When ordered GaP0.6Sb0.4 [R3m, rhombohedral] (on the lattice of In5P3Sb2) is calculated with r²SCAN (remark: without LO-TO splitting), the top optical phonon is 280 cm⁻¹. We ran LDA on RaAuSF [P4/nmm] and found that its energy of formation is -1.97 eV per atom.